Computed values

DFT (r2SCAN) gives a neutral O vacancy (V_O) in Ag2WO4 in Pnnm (O-rich chemical potentials) a formation energy of 3.41 eV.
DFT (r2SCAN) gives a neutral N vacancy (V_N) in Nb3MoN6 in Pmc21 (N-rich chemical potentials) a formation energy of 0.89 eV.
DFT (r2SCAN) gives a neutral O vacancy (V_O) in KNbTeO6 in P312 (O-rich chemical potentials) a formation energy of 2.18 eV.
hybrid DFT (HSE06) predicts that a neutral O vacancy in CsNbTeO6 in P4122 (O-rich) has a formation energy of 2.16 eV.
DFT (r2SCAN) gives a neutral In vacancy (V_In) in Y4InN3 in P63/mmc (In-rich chemical potentials) a formation energy of 2.25 eV.
DFT (r2SCAN) gives a neutral Ca vacancy in Ca2SnTe3 in I4/mmm (Ca-rich) a formation energy of 3.70 eV.
r2SCAN+U predicts that a neutral O vacancy (V_O) in YBi11W4Te4O42 in P1 (O-rich chemical potentials) has a formation energy of 1.50 eV.
DFT (r2SCAN) gives a neutral Sn vacancy (V_Sn) in Zr26Pd27Sn27 in F-43m (Sn-rich chemical potentials) a formation energy of 3.38 eV.